| formula | symmetry | method | unscreened free-carrier plasma energy ħω_p [eV] | minimum Drude plasma frequency over polarization directions [eV] | position of the lowest plasmon resonance [eV] | localized surface plasmon resonance quality factor −ε_1/ε_2 at 633 nm | solar absorptivity of the opaque material [%] | visible light transmittance of a 10 nm film [%] |
|---|---|---|---|---|---|---|---|---|
| Pd6Sb2As | No. 189 | r2SCAN | 5.04 | 4.54 | 17.83 | 0.29 | 40 | 30 |